Computed values

surface reaction SiF$_2$I$_2$_ads → SiF$_2$I_ads + I_ads on NiSi(010) terminated by both Ni and Si atoms (axis convention b < a < c)
functional: rev-vdW-DF2
Si-I distance in the transition state (breaking bond): 2.53 Å
magnitude of the transition state's imaginary frequency (rigid slab): 57 cm-1
net Bader charge on the adsorbate in the transition state: -0.02 e
zero-point correction to the forward barrier: -0.01 eV